Simulation summary

Formula  Space group  Method  Remark  Result
WMoSSe3  P21/m  PET-OMat-S+D3(BJ) (machine-learned potential)  -  Hill shear modulus 34.51 GPa; VRH-averaged elastic modulus E 85.47 GPa; Poisson's ratio (Hill) 0.238
Se5 Te1 Zn6  C2  SevenNet-l3i5 (machine-learned potential)  -  Hill shear modulus 25.00 GPa; VRH-averaged elastic modulus E 65.93 GPa; maximum zone-centre vibrational frequency of the computational cell 211.1 cm^-1; ΔE_mix vs. P6422 ZnTe and P6422 ZnSe 8.053 meV atom⁻¹; Poisson's ratio (Hill) 0.319; speed of sound (longitudinal, polycrystalline) 4.073 km/s
In2Ga6Se7S  Cm  PET-OMat-S+D3(BJ) (machine-learned potential)  -  Hill shear modulus 16.69 GPa; VRH-averaged elastic modulus E 42.10 GPa; Poisson's ratio (Hill) 0.262
Ba1 F8 Ra3  Pm-3m  PET-MAD-S 1.6 (machine-learned potential)  -  Hill shear modulus 22.98 GPa; VRH-averaged elastic modulus E 60.34 GPa; maximum zone-centre vibrational frequency of the computational cell 269.0 cm^-1; ΔE_mix vs. Fm-3m RaF2 and Fm-3m BaF2 -10.04 meV atom⁻¹; Poisson's ratio (Hill) 0.313; speed of sound (longitudinal, polycrystalline) 3.708 km/s
Co2 Cu1 Ni2  P-3m1  EAM (force field)  -  Hill shear modulus 70.58 GPa; VRH-averaged elastic modulus E 184.9 GPa; elastic constant C11 275.0 GPa; elastic constant C12 129.4 GPa; elastic constant C13 90.08 GPa; elastic constant C33 294.1 GPa
CoPt4Cu7  P2/m  EAM (force field)  -  Hill shear modulus 47.71 GPa; VRH-averaged elastic modulus E 130.7 GPa; maximum zone-centre vibrational frequency of the computational cell 264.0 cm^-1; ΔE_mix vs. Cmmm Co5Cu7 and Cmmm Pt5Cu7 -20.77 meV atom⁻¹; Poisson's ratio (Hill) 0.369; speed of sound (longitudinal, polycrystalline) 3.973 km/s
Rb2TeSe2  Cmc21  PET-OMat-S (machine-learned potential)  -  Hill shear modulus 7.45 GPa; VRH-averaged elastic modulus E 18.97 GPa; Poisson's ratio (Hill) 0.273; speed of sound (longitudinal, polycrystalline) 2.420 km/s; transverse sound velocity v_t of the polycrystalline aggregate 1.353 km/s; Debye temperature from elastic constants 134.3 K
ScPO4 (scandium phosphate)  Cmcm  SevenNet-l3i5 (machine-learned potential)  -  Hill shear modulus 55.96 GPa; VRH-averaged elastic modulus E 138.3 GPa; Poisson's ratio (Hill) 0.236; speed of sound (longitudinal, polycrystalline) 7.153 km/s; transverse sound velocity v_t of the polycrystalline aggregate 4.206 km/s; Debye temperature from elastic constants 602.2 K
Cs2 Se2 Sn1 Te2 Zn1  C2  HSE06  -  Hill shear modulus 8.32 GPa; VRH-averaged elastic modulus E 21.33 GPa; ΔE_mix vs. I-42m Cs2ZnSnTe4 and I-42m Cs2ZnSnSe4 12.82 meV atom⁻¹; Poisson's ratio (Hill) 0.282; speed of sound (longitudinal, polycrystalline) 2.369 km/s; transverse sound velocity v_t of the polycrystalline aggregate 1.306 km/s
Mn1 Nb1 O4  I-4m2  PET-OMat-S (machine-learned potential)  doubtful: it relaxed to a cell whose proportions differ from the given one's by over 8%  Hill shear modulus 46.35 GPa; VRH-averaged elastic modulus E 126.3 GPa; elastic constant C11 311.0 GPa; elastic constant C12 114.0 GPa; elastic constant C13 106.5 GPa; elastic constant C33 169.1 GPa
Al4 Co1 Ru5 Ti1 W1  Pmm2  PET-OMat-S (machine-learned potential)  -  Hill shear modulus 105.1 GPa; VRH-averaged elastic modulus E 269.9 GPa; maximum zone-centre vibrational frequency of the computational cell 374.8 cm^-1; ΔE_mix vs. Pmmm TiWRu6Al4 and Pmmm TiWCo6Al4 -3.451 meV atom⁻¹; Poisson's ratio (Hill) 0.284; speed of sound (longitudinal, polycrystalline) 6.197 km/s
Cs2CuBrCl6  I4/mmm  PBEsol  -  Hill shear modulus 7.02 GPa; VRH-averaged elastic modulus E 18.31 GPa; elastic constant C11 27.25 GPa; elastic constant C12 20.09 GPa; elastic constant C13 3.26 GPa
Ba1 Bi1 Ca1 Cd1 P1  Cmc21  SevenNet-0 (machine-learned potential)  -  Hill shear modulus 8.66 GPa; VRH-averaged elastic modulus E 23.79 GPa; maximum zone-centre vibrational frequency of the computational cell 213.8 cm^-1; Poisson's ratio (Hill) 0.373; speed of sound (longitudinal, polycrystalline) 2.753 km/s; transverse sound velocity v_t of the polycrystalline aggregate 1.240 km/s
O1 S1 Si2 Sr6  C2/m  MACE-MPA-0 (machine-learned potential)  -  Hill shear modulus 15.60 GPa; VRH-averaged elastic modulus E 40.88 GPa; maximum zone-centre vibrational frequency of the computational cell 258.3 cm^-1; Poisson's ratio (Hill) 0.310; speed of sound (longitudinal, polycrystalline) 4.000 km/s; transverse sound velocity v_t of the polycrystalline aggregate 2.098 km/s